Simulation summary

At the PBE+D3(BJ) level, In3GaTeSe3 [P3m1] (+2.25% shear strain between [11-20] and [1-100]) shows a strain energy of 1.014 meV atom⁻¹ and a shear stress σs of 0.485 GPa.
According to PBEsol, tetragonal Ba₂ScNbO₆ [P4/mmm, tetragonal] (+1% strain applied along the [110] axis) has a strain energy of 0.973 meV atom⁻¹ and a uniaxial stress (tension positive) of 2.465 GPa.